compound; symmetry; theory; result
C24H12Br6; P-1; TASK; calculated band gap 1.5 eV
Ti2Nb4Ni9; C2/m; MACE-MPA-0 (machine-learned potential); lowest optical phonon at the zone centre (negative if imaginary) 82.16 cm⁻¹
Sc3MoHf3N8; R-3m; MACE-MPA-0 (machine-learned potential); "shear modulus (Hill average) 138.5 GPa; Young's modulus (Hill average) 340.6 GPa; elastic constant C11 411.8 GPa; elastic constant C12 122.2 GPa; elastic constant C13 114.3 GPa; elastic constant C33 369.9 GPa"
Mn4Pd3Ni; I4/mmm; rVV10; "orbital moment of the most magnetic element 0.018 μB; Poisson's ratio (Hill average) 0.358; longitudinal speed of sound in a polycrystal 4.774 km/s; transverse speed of sound in a polycrystal 2.248 km/s; elastic Debye temperature 307.4 K"